| crystal | symmetry | case | method | ΔE_f [eV] |
|---|---|---|---|---|
| Cd1 Hg3 S3 Se3 Zn2 | #157 | neutral point defect S_Se, 36-atom supercell, referenced to the pure elements | MACE-MPA-0+D3(BJ) (machine-learned potential) | -0.16 |